Simulation summary

PtNi3Ge2Si2 in Pm, neutral Si-on-Ni antisite (site 1 of 3), 32-atom cell / GGA-PBE / N(E) within ~0.4 eV of E<sub>F</sub> 0.359 states/eV per atom
Ga2AlAs3 in Imm2 / GGA-PBE / volume 23.7 Å³/atom
Hf1 Se8 Ti2 Zr1 in Pmm2, In substitutional on Ti (site 1 of 2), sublattice concentration 1/4 / vdW-DF-cx (remark: doubtful: it includes the strain energy of another functional's geometry) / substitution energy E<sub>sub</sub> 2.53 eV
Cd1 Hg3 Mg2 S6 in Cm / GGA-PBEsol / hole eff. mass (directional harmonic avg.) 0.216 m_e / isotropic shear modulus μ (Hill approximation) 16.48 GPa / Young's modulus (Voigt–Reuss–Hill average) 45.25 GPa / highest Γ-point phonon frequency of the simulation cell 336.8 cm-1 / energy relative to the composition-weighted average of CdHgS<sub>2</sub> and MgHgS<sub>2</sub> in their R3m forms 0.425 meV atom⁻¹ / ν (Hill average) 0.373